Simulation summary

SiH4 adsorbed on Si-terminated PtSi(011) (b < a < c) precovered with 17.7 Pt nm⁻² (slab cell with a surface area of 1.58 nm²) was studied in rev-vdW-DF2 (remark: an adsorbed state may be short-lived; it may split as it lands), where its r_max(Si–H), adsorbate-internal bonds equals 1.52 Å.